Simulation summary

At the HSE06 hybrid DFT level, ScTi7In2C4P2 [P3m1] (middle pair) shows a density of electronic states g(E) within roughly 0.4 eV on either side of the Fermi level of 0.367 states/eV per atom.
At the WC level, monoclinic Nb2V2W3 [Cm, monoclinic] shows a density of electronic states g(E) within roughly 0.4 eV on either side of the Fermi level of 0.898 states/eV per atom.
According to DFT (PBEsol), the (100) facet of tetragonal yttrium orthotantalate [I4_1md, tetragonal] (10.4 Å thick) has a specific surface energy of 0.87 J m⁻².
At the N12-SX level, a sheet of monoclinic CoTeBr [C2/m, monoclinic] (3 ML) shows a calculated E_g (direct) of 1.842 eV.
At the HSE06 hybrid DFT level, the (11-20) surface of HfTi2MoN4 [P-3m1] (4.4 Å film) shows a vacuum work function of 3.34 eV.
According to DFT (PBEsol), orthorhombic BaAg2AlSe4 [I222, orthorhombic] has a lowest optical phonon frequency at Γ (imaginary shown as negative) of 41.88 cm-1.
At the r2SCAN meta-GGA level, the (10-10) facet of hexagonal Ti5Ta [P-62m, hexagonal] (13.0 Å thick) shows a density of electronic states g(E) within roughly 0.2 eV on either side of the Fermi level of 1.339 states/eV per atom.
At the r2SCAN meta-GGA level, the (100) facet of monoclinic Ti2TaW2Mo4 [C2/m, monoclinic] (12.7 Å thick) shows a vacuum work function of 4.21 eV.
At the r2SCAN meta-GGA level, neutral V_Sr in monoclinic SrYPt2Ga2 [C2/m, monoclinic] (24-atom host supercell) shows an average outward movement of the atoms coordinating the defect site of -0.011 angstrom and a maximum host-atom displacement of 0.110 angstrom.
At the PET-MAD-S 1.6 (machine-learned potential) level, neutral V_C (site 1 of 3) in monoclinic Zr8C4O3 [C2/m, monoclinic] (30-atom cell, chemical potentials of the pure elements) shows a ΔE_f of 2.59 eV.
According to HSE06 hybrid DFT, Cr_Mg in rocksaline MgMoN2 (1/8 substitution) has a cell spin magnetic moment of 4 Bohr magnetons and a largest local spin magnetic moment μ_spin of 3.389 Bohr magnetons.
At the N12 level, monoclinic MnCrCo2Ge2 [C2/m, monoclinic] shows a density of electronic states g(E) within roughly 0.4 eV on either side of the Fermi level of 0.955 states/eV per atom, a spin polarisation of the electronic states near the Fermi level of -7.76 % and a largest local spin magnetic moment μ_spin of 2.688 Bohr magnetons.
According to MACE-MPA-0 (machine-learned potential), neutral V_Cs in cubic dicesium sodium yttrium hexachloride [Fm-3m, cubic] (30-atom cell, chemical potentials of the pure elements) has a ΔE_f of 4.18 eV.
According to DFT (PBEsol), the (110) surface of ScPt2In [Fm-3m] (4.6 Å film) has a specific surface energy of 1.24 J m⁻².
According to r2SCAN meta-GGA, the (100) surface of Cu2SnTe3 [Imm2] (4.3 Å film) has a specific surface energy of 0.31 J m⁻².
According to r2SCAN meta-GGA, the (11-20) surface of Ru2RhCo3 [P3m1] (7.9 Å film) has a total magnetic moment per atom of 1.17 Bohr magnetons per atom.